Computed values

With r²SCAN+rVV10, we obtain for monoclinic C6H6N2O in No. 14 an energy above the hull (EAH) of 178 meV per atom, an energy of cohesion of 5.03 eV atom⁻¹ and a density of 1.52 g/cc.
With r2SCAN, we obtain for Rb2U3IrO12 in R-3m an energy above the hull (EAH) of 69 meV per atom, an energy of cohesion of 5.96 eV atom⁻¹, a density of 6.56 g/cc and a ΔE_f with SOC of -2.736 eV atom⁻¹.